DFT-HSE06 predicts that O interstitial in an amorphous In-Ga mixed oxide (In:Ga = 1:2 by moles of metal) (site with a peroxide configuration at q = 0, O–Ga and O–In bonds of 1.95 and 2.25 Å on one O and 1.97 and 2.30 Å on the other, respectively, EF at the CBM, referenced to ½O2) (remark: a learned potential made the glass; not checked against measurements, and a related check on crystals missed; one site in one model; includes a lasting rearrangement of the glass) has a formation energy of the defect in the -2 charge state of -1.44 eV.

DFT-HSE06 predicts that an O vacancy near the interface of orthorhombic Hf0.5Zr0.5O2(100) on amorphous SiO2 (1.8 Å into the orthorhombic Hf0.5Zr0.5O2 from interface 1, at a site bonded to 2 Hf + 1 Zr, Fermi level at the VBM of orthorhombic Hf0.5Zr0.5O2, against O2 molecules) (remark: one site in one model; not checked against measurements) has a formation energy, charge state +1 of 2.41 eV, a formation energy, charge state 0 of 6.39 eV, a formation energy, charge state -1 of 11.65 eV and a formation energy, charge state -2 of 16.68 eV.

RPBE//rev-vdW-DF2 gives SiH2Cl on the Si/Ti-terminated C54 TiSi2(131) surface (a < b < c setting) (remark: the same calculation in rev-vdW-DF2 missed its lab check) a formation energy w.r.t. SiH4(g) + HCl(g) + H2(g) of -1.66 eV.

DFT-r2SCAN predicts that O interstitial in an amorphous In-Ga mixed oxide (In:Ga = 3:1 by moles of metal) (at a site where it rests at charge 0 as a peroxide ion, with O bonded to In at 2.18 Å, In at 2.20 Å, In at 2.37 Å, and O bonded to Ga at 2.14 Å, In at 2.19 Å, Fermi level at the conduction band minimum, against ½O2) (remark: a learned potential made the glass; not checked against measurements, and a related check on crystals missed; a single hole may be bound too weakly; one site in one model) has a formation energy of the defect in the -1 charge state of 1.10 eV.

r2SCAN+rVV10//rev-vdW-DF2 predicts that HfCl2 adsorbed on Hf/N-terminated HfN(100) (remark: the same calculation in rev-vdW-DF2 missed its lab check) has a formation energy referenced to solid Hf and gas-phase HCl and H2 of -4.69 eV.

optB88-vdW//rev-vdW-DF2 gives Zn(C2H5) adsorbed on Co(0001) (remark: the same calculation in rev-vdW-DF2 missed its lab check) a formation energy referenced to solid Zn and gas-phase CH4 and H2 of 0.72 eV.

HISS gives N_O in amorphous In-Ga-Zn-O (In:Ga:Zn = 1:1:4) (O site with Ga–O = 1.82 Å and Zn–O = 1.90, 1.94 Å before defect formation, EF = E_CBM, chemical potentials from ½N2 and ½O2) (remark: a learned potential made the glass; not checked against measurements, and a related check on crystals missed; one site in one model) a formation energy of the defect in the +1 charge state of 5.96 eV and a formation energy of the defect in the -1 charge state of 3.92 eV.

rev-vdW-DF2 predicts that the CH3C(CH)OH adsorbate on the Co/Si-terminated CoSi2(110) facet (remark: this method missed its lab check) has a formation energy w.r.t. CH4(g) + H2O(g) + H2(g) of 2.48 eV.

rev-vdW-DF2 predicts that SiC(ads) on Al3Ta(110) with Al termination (remark: this method missed its lab check) has a formation energy w.r.t. CH4(g) + SiH4(g) + H2(g) of 1.67 eV.

r2SCAN+rVV10//rev-vdW-DF2 predicts that adsorbed Rh(CH2CHCH2)(CO) on Rh(111) (remark: the same calculation in rev-vdW-DF2 missed its lab check; the slab's lower magnetic state isn't used) has a formation energy referenced to solid Rh and gas-phase CH4, H2O and H2 of 3.96 eV.

r2SCAN+rVV10//rev-vdW-DF2 gives SiCH3 adsorbed on Co/Si-terminated CoSi(100) precovered with 7.7 O per nm² (1.17 nm² cell) (remark: the same calculation in rev-vdW-DF2 missed its lab check on clean surfaces; the surface itself rearranges; the energy of spin polarization is rev-vdW-DF2's; the layer rearranges into a lower form than its reference; the slab's lower magnetic state isn't used) a formation energy w.r.t. CH4(g) + SiH4(g) + H2(g) of -0.72 eV and a change in adsorption energy relative to the clean surface (positive = weaker binding) of -0.31 eV.

RPBE//rev-vdW-DF2 predicts that CHC adsorbed on Ir(111) precovered with 3.9 I per nm² (1.03 nm² cell) (remark: the same calculation in rev-vdW-DF2 missed its lab check on clean surfaces) has a formation energy (reference species: CH4(g), H2(g)) of 3.89 eV and a change in adsorption energy relative to the clean surface (positive = weaker binding) of 0.68 eV.